Calculated properties

| compound | method | remark | result |
|---|---|---|---|
| film of Pnma PtGe(101) on P63/mmc SrCuAs(11-20) | r2SCAN+rVV10 with HSE06 band edges | this method failed a lab check: a barrier's change between two metals on one substrate | electron barrier 0.545 eV; hole barrier -0.0207 eV |
| film of Fm-3m ErSb(100) on Fm-3m RbH(100), fit 2 | r2SCAN+rVV10 with HSE06 band edges | this method failed a lab check: a barrier's change between two metals on one substrate; 4f levels left out | electron barrier 0.682 eV; hole barrier 3.22 eV |
| P63/mmc RhTe(10-10) on P-4m2 AlGaAs2(100) [zincblende (110)] | r2SCAN+rVV10 with HSE06 band edges | this method failed a lab check: a barrier's change between two metals on one substrate | electron barrier 0.917 eV; hole barrier 0.833 eV |
| amorphous Al0.6La0.4O1.5 on GaN | r2SCAN with hybrid band edges | a learned potential made the glass; this method failed a lab check: barrier for electrons | electron barrier 2.22 eV |
| Rh(111)/1L-arsenene contact | r2SCAN+rVV10 with HSE06 band edges | the sheet didn't stay whole; this method failed a lab check: a barrier's change between two contacts, against spectra | electron barrier 0.876 eV; hole barrier 1.23 eV |
| film of P63/mmc Sr(0001) on R-3m KLaO2(0001) | r2SCAN+rVV10 with HSE06 band edges | this method failed a lab check: a barrier's change between two metals on one substrate | electron barrier 4.40 eV; hole barrier 0.734 eV |
| film of Pm-3m YPt3(100) on C2/m Al2O3(100) | r2SCAN+rVV10 with HSE06 band edges | this method failed a lab check: a barrier's change between two metals on one substrate | electron barrier 2.60 eV; hole barrier 4.04 eV |
| interface between Ho and AlGaAs2(110) | r2SCAN with HSE06 band edges | this method failed a lab check: a barrier's change between two contacts on one III–V crystal; this method failed a lab check: a barrier's change between two nitrides or other such compounds on Si or Ge; 4f levels left out | electron barrier 0.547 eV; hole barrier 1.19 eV |
| film of Fm-3m Ni(110) on Pnma SrGd2O4(001) | r2SCAN+rVV10 with HSE06 band edges | this method failed a lab check: a barrier's change between two metals on one substrate; 4f levels left out | electron barrier 2.12 eV; hole barrier 2.97 eV |
| film of I4/mmm Gd2BiO2(001) on F-43m AlSb(100) | r2SCAN+rVV10 with HSE06 band edges | this method failed a lab check: a barrier's change between two metals on one substrate; 4f levels left out | electron barrier 0.444 eV; hole barrier 1.11 eV |
| interface between Ga and AlGaSb2(110) | r2SCAN with HSE06 band edges | this method failed a lab check: a barrier's change between two contacts on one III–V crystal; this method failed a lab check: a barrier's change between two nitrides or other such compounds on Si or Ge | electron barrier 0.603 eV; hole barrier 0.245 eV |
| film of P6/mmm SrPd5(11-21) on I4/mmm La2O2Te(101) | r2SCAN+rVV10 with HSE06 band edges | this method failed a lab check: a barrier's change between two metals on one substrate | electron barrier 1.75 eV; hole barrier 0.864 eV |